Simulation summary

1. amorphous indium gallium zinc oxide with an atomic ratio of In:Ga:Zn = 5:1:6, nearest metal to an H on metal at interstitial H (charge -1): LAK ΔSCF on r²SCAN geometries (remark: not checked against measurements; a learned potential made the glass; some sites include a lasting rearrangement of the glass; most sites probably have a lower form) scatter (1σ) of the core-level In 3d binding-energy shift (over 9 sites where that is In) 0.21 eV, scatter (1σ) of the core-level Zn 2p binding-energy shift (over 18 sites where that is Zn) 0.25 eV
2. decomposition of surface-bound CH3CH2I to surface-bound C2H5 and I on Mo(110) with 10.7 coadsorbed F atoms per nm², cell cross-section 1.12 nm^2: rev-vdW-DF2 (remark: not checked against measurements; the layer rearranges into a higher form than its reference, and a lower one may exist; the layer has a lower arrangement that the search missed) reaction energy (each species adsorbed separately) -1.63 eV